vdW-DF-cx predicts that a neutral arsenic monovacancy in ordered AlAs₀.₅P₀.₅ [P4̄m2, tetragonal] (32-atom cell, from the pure elements) (remark: doubtful: it includes the strain energy of another functional's geometry) has a formation energy of 3.78 eV.
PET-OMat-S (machine-learned potential) gives iron substituting for cobalt (site 2 of 2) in Co₃NiSi₈ [Fmmm, orthorhombic] (1 in 6) a substitution energy of 0.50 eV.
DFT (PBEsol) gives the (112̄0) face of PbCdS₂ [R3̄m, rhombohedral] (4.0 Å film) an electron affinity of 3.18 eV.
DFT (PBE) predicts that InAlO₃ [C2/m, monoclinic] has a theoretical band gap of 2.37 eV.